First-principles data

palladinite (palladium oxide), at a temperature of 600 K; r2SCAN; 50% quantile of the κ<sub>L</sub>-weighted phonon frequency distribution 106 cm⁻¹; 90% quantile of the κ<sub>L</sub>-weighted phonon frequency distribution 214 cm⁻¹
Cu<sub>2</sub>As<sub>2</sub>Se<sub>5</sub> (C2/m), at a temperature of 300 K; r2SCAN+rVV10; 50% quantile of the κ<sub>L</sub>-weighted phonon frequency distribution 33 cm⁻¹; 90% quantile of the κ<sub>L</sub>-weighted phonon frequency distribution 104 cm⁻¹
C<sub>10</sub>H<sub>16</sub>Li<sub>4</sub>N<sub>2</sub>O<sub>10</sub> (P-1), holes in the valence band; r2SCAN+SOC (remark: The holes are so heavy that they may hop rather than move in bands, which the calculation assumes); Seebeck coefficient S at T = 600 K and doping concentration 1e+18 cm⁻³ 788 uV/K; Seebeck coefficient S at T = 600 K and doping concentration 1e+19 cm⁻³ 589 uV/K; Seebeck coefficient S at T = 600 K and doping concentration 1e+20 cm⁻³ 390 uV/K; Seebeck coefficient S at T = 600 K and doping concentration 1e+21 cm⁻³ 190 uV/K
La4O4Se2S (Amm2), at 600 K; r2SCAN; v<sub>median</sub> of heat carriers along the axis of smallest κ 1.7 km/s; median τ of heat-carrying phonons along the direction of lowest κ 9.8 ps
Bi<sub>3</sub>O<sub>3</sub>(AsO<sub>4</sub>) (R3m), electrons as charge carriers; r2SCAN+SOC; Seebeck coefficient S at T = 600 K and doping concentration 1e+18 cm⁻³ -697 uV/K; Seebeck coefficient S at T = 600 K and doping concentration 1e+19 cm⁻³ -499 uV/K; Seebeck coefficient S at T = 600 K and doping concentration 1e+20 cm⁻³ -302 uV/K; Seebeck coefficient S at T = 600 K and doping concentration 1e+21 cm⁻³ -113 uV/K
Cu<sub>2</sub>Al<sub>3</sub> (P-3m1); r2SCAN; phonon free energy F<sub>ph</sub>(50 K) 41 meV/atom; phonon free energy F<sub>ph</sub>(100 K) 39 meV/atom; phonon free energy F<sub>ph</sub>(200 K) 25 meV/atom; phonon free energy F<sub>ph</sub>(298 K) 2 meV/atom; phonon free energy F<sub>ph</sub>(600 K) -111 meV/atom; phonon free energy F<sub>ph</sub>(1000 K) -320 meV/atom
β-strontium imide, holes in the valence band; HSE06+SOC; (S²σ/τ)_max at T = 300 K subject to abs(S) ≥ 100 μV/K 11 ×10¹⁰ W/(m K² s)
GaSnO(BO<sub>3</sub>) (Pnma), electrons as charge carriers; r2SCAN+SOC; maximum S²σ/τ at 300 K 33 ×10¹⁰ W/(m K² s); maximum S²σ/τ at 600 K 53 ×10¹⁰ W/(m K² s); maximum S²σ/τ at 900 K 65 ×10¹⁰ W/(m K² s)
Ga<sub>5</sub>P<sub>3</sub>Se<sub>2</sub>S (Pmm2); r2SCAN; E<sub>f</sub> -0.62 eV per atom
molysite (ferric chloride), at a temperature of 300 K; r2SCAN+U+rVV10; 50% quantile of the κ<sub>L</sub>-weighted phonon frequency distribution 49 cm⁻¹; 90% quantile of the κ<sub>L</sub>-weighted phonon frequency distribution 126 cm⁻¹
Nd<sub>4</sub>MnOSe<sub>6</sub> (P6<sub>3</sub>mc); r2SCAN (remark: without LO-TO splitting); highest optical phonon frequency at Γ 385 cm⁻¹
Ba<sub>4</sub>LaRu<sub>3</sub>O<sub>12</sub> (C2/m); r2SCAN; E<sub>f</sub> -2.35 eV per atom